At the PBEsol+D3(BJ) level, SiGeC₁₄ (space group Imm2, No. 44) (+3% equibiaxial strain in (001), other strain components zero) shows a calculated direct gap Eg,dir of 1.539 eV.

According to PET-OMat-S (machine-learned potential), HfZrNb₂N₄ (space group P2/m, No. 10) has a volume of 11.4 Å^3/atom.

According to revPBE, MgAu₂P (space group Cmcm, No. 63) (remark: doubtful: it includes the strain energy of another functional's geometry) has a formation energy of -0.20 eV per atom.

According to DFT-r2SCAN, a freestanding sheet of TiBr₂ (uniaxial strain of -1.2% parallel to the shortest primitive vector) has an ionization potential of 4.63 eV.